DFT results

compound; symmetry; theory; result
RbNaS; P4/nmm; r2SCAN+rVV10; bulk modulus B0 26 GPa
Ni2CoNpO8; Cmmm; r2SCAN+U; "magnetic moment on the nickel atom 1.51 Bohr magnetons; magnetic moment on the cobalt atom 0.49 Bohr magnetons; magnetic moment on the neptunium atom 0.21 Bohr magnetons"
protactinium metal; I4/mmm; DFT (r2SCAN); "spectral reflectance R(λ) at 450 nm 64 %; spectral reflectance R(λ) at 550 nm 74 %; spectral reflectance R(λ) at 633 nm 76 %; spectral reflectance R(λ) at 650 nm 77 %"
Pb3HgBr6; P21/m; r2SCAN+rVV10; "Pb 6s orbital occupancy per atom 2.0; band center ε_6s − E_VBM of occupied Pb states -6.86 eV; Pb 6p orbital occupancy per atom 1.4; Hg 5d orbital occupancy per atom 10; band center ε_5d − E_VBM of occupied Hg states -4.85 eV; Br 4p orbital occupancy per atom 5.4"